Simulation summary

At the r2SCAN+rVV10 level, the band of the O-H stretch of OH bonded to Hf and Si (one mode per cell) at the reacting site before the step Hf-O-H* + ZnEt2 → Hf-O-ZnEt* + C2H6 (earlier: HfCl4 binds at O-H and loses Cl as HCl, then H2O replaces the grafted group's Cl with OH, releasing HCl (three times)) on hydroxylated α-cristobalite SiO₂(101) (single silanols, 4.9 OH/nm²) (supercell cross-section 1.6 nm²) (remark: such values missed their lab check in r2SCAN+rVV10) shows a harmonic wavenumber of 3693 cm-1, an anharmonic wavenumber (Morse estimate) of 3501 cm-1 and a harmonic wavenumber with D in place of H of 2688 cm-1.